Calculated properties

1. In4SnSe8 (R3m): LDA calculated E$_{gap}$ (HOMO-LUMO) 0.000 eV
2. rhombohedral lanthanum gallium oxide, $\mathrm{Er_{La}}$, sublattice concentration 1/6: HSE06 calculated E$_{gap}$ (HOMO-LUMO) 5.364 eV, net spin magnetic moment per cell 3 μB, maximum atom-resolved spin moment 2.967 μB
3. C40 CrSi2 (P6222), Mo substituting for Si, 1 in 18: r2SCAN+rVV10 calculated E$_{gap}$ (HOMO-LUMO) 0.000 eV
4. M-gadolinium orthoniobate, $\mathrm{P_{O}}$ (3-fold site), sublattice concentration 1/16: r2SCAN50 calculated E$_{gap}$ (HOMO-LUMO) 4.194 eV, maximum atom-resolved spin moment 6.988 μB
5. CsCr5S8 (C2/m), Cl substituting for S (site 1 of 4), 1 in 16: GGA-PBEsol (remark: not the ground state; doubtful: the moment doesn't fit the electron count, so bands are partly filled on this k-mesh) calculated E$_{gap}$ (HOMO-LUMO) 0.000 eV
6. Rh2O3(II)-type diiron trioxide: BEEF-vdW (remark: doubtful: the moment doesn't fit the electron count, so bands are partly filled on this k-mesh) calculated E$_{gap}$ (HOMO-LUMO) 0.000 eV
7. Ga4PAs2Sb (Pm), neutral Sb vacancy, 32-atom cell: optPBE-vdW calculated E$_{gap}$ (HOMO-LUMO) 0.000 eV
8. orthorhombic Zr$_2$Ge$_3$SiN$_8$ (Imm2, #44): GGA-PBEsol calculated E$_{gap}$ (HOMO-LUMO) 0.000 eV
9. trigonal Ga$_2$ZnGeO$_6$ (P-3m1, #164): r2SCAN+rVV10 calculated E$_{gap}$ (HOMO-LUMO) 0.109 eV
10. monoclinic GaCd$_2$AgS$_2$Se$_2$ (Pm, #6): MGGAC calculated E$_{gap}$ (HOMO-LUMO) 0.000 eV
11. orthorhombic BiAuNa$_2$ (Cmcm, #63), $\mathrm{Se_{Bi}}$, sublattice concentration 1/8: LDA calculated E$_{gap}$ (HOMO-LUMO) 0.000 eV
12. tetragonal titanium(II) telluride (TiTe) (I4$_1$md, #109), neutral $\mathrm{Te_{i}}$, 36-atom supercell: HSE06 calculated E$_{gap}$ (HOMO-LUMO) 0.077 eV
13. La3CrAlS7 (P63), neutral La interstitial, 24-atom cell: WC (remark: doubtful: the moment doesn't fit the electron count, so bands are partly filled on this k-mesh) calculated E$_{gap}$ (HOMO-LUMO) 0.000 eV
14. chalcopyrite CuGaTe2 (I-42d), Ge substituting for Ga, 25% Ge: HSE06 calculated E$_{gap}$ (HOMO-LUMO) 0.000 eV
15. Ca2Al2Se5 (P-3m1), Ge substituting for Al, 1 in 8: HSE06+D3(BJ) calculated E$_{gap}$ (HOMO-LUMO) 0.000 eV
16. monoclinic ZrAg$_2$RbCsTe$_4$ (P2, #3), $\mathrm{Bi_{Te}}$ (site 1 of 2), sublattice concentration 1/16: SCAN0 calculated E$_{gap}$ (HOMO-LUMO) 1.702 eV, net spin magnetic moment per cell 1 μB, maximum atom-resolved spin moment 0.316 μB
17. trigonal Ga$_3$In$_3$As$_2$Sb$_4$ (P3m1, #156), neutral $\mathrm{As_{In}}$ (site 3 of 3), 36-atom supercell: r²SCAN calculated E$_{gap}$ (HOMO-LUMO) 0.000 eV
18. monoclinic Al$_5$InP$_5$Sb (Cm, #8), neutral $\mathrm{V_{P}}$ (site 3 of 5), 36-atom supercell: LDA calculated E$_{gap}$ (HOMO-LUMO) 0.000 eV
19. triclinic AlGa$_3$AsSb$_3$ (P1, #1): BEEF-vdW calculated E$_{gap}$ (HOMO-LUMO) 0.036 eV
20. W2MoS6 (P1), Cl substituting for S (site 5 of 6), 1 in 24: HSE06+D3(BJ) calculated E$_{gap}$ (HOMO-LUMO) 0.855 eV, net spin magnetic moment per cell 1 μB, maximum atom-resolved spin moment 0.531 μB
21. tetragonal titanium disulphide (TiS$_2$) (I4$_1$/amd, #141), $\mathrm{Ru_{Ti}}$, sublattice concentration 1/8: vdW-DF2 (remark: doubtful: the moment doesn't fit the electron count, so bands are partly filled on this k-mesh) calculated E$_{gap}$ (HOMO-LUMO) 0.000 eV
22. thortveitite-type indium pyrosilicate, $\mathrm{Mn_{In}}$, sublattice concentration 1/6: AK13 calculated E$_{gap}$ (HOMO-LUMO) 1.105 eV
23. C40 tungsten silicide, $\mathrm{Mn_{Si}}$, sublattice concentration 1/18: HSE06 (remark: doubtful: the cell isn't fully relaxed) calculated E$_{gap}$ (HOMO-LUMO) 0.000 eV, net spin magnetic moment per cell 4 μB, maximum atom-resolved spin moment 3.927 μB
24. monoclinic ordered Sn$_{0.125}$Ge$_{0.75}$Si$_{0.125}$ (Cm, #8), neutral $\mathrm{V_{Ge}}$ (site 6 of 6), 32-atom supercell: r2SCAN+rVV10 calculated E$_{gap}$ (HOMO-LUMO) 0.097 eV